Calculated properties

MgSn2Bi2 (Cmc21) was studied in DFT-PBEsol, where its atomic volume equals 28 Å³/atom.